Computed values

Within harmonic transition-state theory on RPBE//rev-vdW-DF2, the reaction Ru(C6H6)(chd)* → Ru(cyclo[CCHCHCHCHCH])(chd)* + H* on Ru(0001) precovered with 7.5 O per nm² (1.59 nm² cell, chd: 1,3-cyclohexadiene) (remark: the barrier may be too high, as the path starts above the reactants' lowest state; any barrier to entering the layer is left out; may be too fast, as any rise to the separated fragments isn't counted) is found to have a base-10 logarithm of the reaction probability per incident gas molecule at 300 °C, if not blocked by the layer of -16.6.

the reaction VO(OH)₃(g) + e⁻ → V(OH)₃⁺(g) + O⁻(g) + e⁻ was studied in B2GP-PLYP-D3(BJ)//ωB97X-D3(BJ) (remark: not checked against measurements), where its thermodynamic threshold energy at 0 K equals 12.80 eV.

Ti₂PbC MAX phase ((10-11) surface orientation, in-plane transport direction orthogonal to [-12-10], no grain boundaries, purely diffuse surface scattering) was studied in r2SCAN + a Boltzmann size-effect model (remark: not checked against measurements; its bulk resistivity comes from a calculation that missed its lab check), where its square-wire resistivity at 295 K and 5 nm linewidth equals 120 μΩ·cm, its square-wire resistivity at 295 K and 10 nm linewidth equals 87.9 μΩ·cm and its square-wire resistivity at 295 K and 20 nm linewidth equals 71.3 μΩ·cm.

Within binary-encounter-Bethe (BEB) theory on Hartree-Fock orbitals with an ωB97M-V threshold, gaseous GaCp (name: (cyclopentadienyl)gallium) (remark: not checked against measurements) is found to have a peak value of the total electron ionisation cross-section Q_ion of 14.1 Å² and a peak position of the electron-impact ionization cross section of 70 eV.

Within HSE06 (relaxed in HSE06), the chlorine-on-oxygen substitutional defect in amorphous indium-gallium-zinc oxide (In:Ga:Zn molar ratio of 5:1:3) (original O coordination: 2 Zn at 1.99 and 2.12 Å, 2 In at 2.08 and 2.19 Å, electron chemical potential at the CBM, referred to half a molecule each of Cl₂ and O₂) (remark: a learned potential made the glass; not checked against measurements; one site in one model; may include the glass's own relaxation) is found to have a formation energy of the defect in the +1 charge state of 1.22 eV.

A Ga atom (bonded to 4 O; 2.55 Å from the defect) (the higher in coupling of 2 such) at interstitial H (charge +1; as a hydroxyl; nearest metals Ga at 2.5 Å, Ga at 2.5 Å, In at 2.6 Å, Ga at 2.9 Å and Ga at 3.3 Å) in amorphous In-Ga-Zn oxide (In:Ga:Zn = 1:2:1) was studied in r2SCAN (remark: such values missed their lab check; a learned potential made the glass), where its C_Q(⁷¹Ga) equals 21.9 MHz and its EFG asymmetry parameter η equals 0.48.

Within scalar-relativistic ωB97M-V, an isolated pair of neutral F and Sn atoms (lowest electronic state found, head-on collision, by centre-of-mass energy) (remark: not checked against measurements) is found to have a closest-approach distance at 1000 eV of 0.4831 Å and a closest-approach distance at 3000 eV of 0.315 Å.

t-HfO₂:Gd (P42/nmc) with 6.25% Gd on the cation sublattice and 1.56% charge-compensating V_O on the O sublattice (coherent with the (111) plane of the polar phase at +2% biaxial strain, in its own most stable orientation, one SQS supercell (Hf₃₀Gd₂O₆₃)) was studied in r2SCAN (remark: not checked against measurements; the tetragonal cell is distorted, and is tetragonal only on average), where its ε_∞ (mean) equals 4.63.

the aqueous cleavage of the Hf-N bond of Hf(NH2)3-NHHf(NH2)3 (a cluster model of a nitrogen-rich nitride of Hf) by water (+3 explicit H2O, pure H2O, hydrolysis) was studied in ωB97M-V/SMD//B3LYP-D4 (remark: this method missed its lab check; includes the metal's uptake of water; the metal may hold too few waters; forms with a further bridge, which can be much lower, were left out), where its ΔG of the reactant complex vs. separated reactants (25 °C) equals -399.7 kJ/mol, its Gibbs free energy of activation for Hf–N bond cleavage at 25 °C relative to the separated reactants equals -344.8 kJ/mol and its relative Gibbs energy of the post-reaction complex (25 °C, separated reactants as zero) equals -353.2 kJ/mol.

a single gas-phase pair of neutral V and Ag atoms (most stable electronic state found) was studied in scalar-relativistic r2SCAN, where its ε_HOMO(R = 2 Å) equals -3.78 eV, its ε_HOMO(R = 2.2 Å) equals -3.80 eV and its ε_HOMO(R = 2.4 Å) equals -3.86 eV.

the gas-phase dissociative electron attachment e⁻ + InH2(OMe) → InH(OMe)⁻ + H was studied in B2GP-PLYP-D3(BJ)//ωB97X-D3(BJ) (remark: not checked against measurements), where its thermodynamic threshold energy at 0 K equals 1.05 eV.

Within r2SCAN ΔSCF on r2SCAN+rVV10 geometries, an N atom (in a molecule with no bond to the surface; bonded to 2 C and Ta; accepting an H bond from O) of intact adsorbed Ta(NMe2)5 on amorphous SiO2 with 4.1 OH per nm² (coverage 0.69 per nm²) (remark: not checked against measurements; one small patch, and a learned potential made the glass; the surface is metastable, as it has a lower form; at best metastable, as a reacted form is lower) is found to have a core-level N 1s binding-energy shift (relative to N bonded to 2 C and Ta in gaseous Ta(NMe2)5, 1.45, 1.45 and 1.98 Å from its heavy neighbours) of 0.38 eV, an initial-state part of the N 1s shift (relative to N bonded to 2 C and Ta in gaseous Ta(NMe2)5, 1.45, 1.45 and 1.98 Å from its heavy neighbours) of 0.88 eV and a final-state (screening) part of the N 1s shift (relative to N bonded to 2 C and Ta in gaseous Ta(NMe2)5, 1.45, 1.45 and 1.98 Å from its heavy neighbours) of -0.50 eV.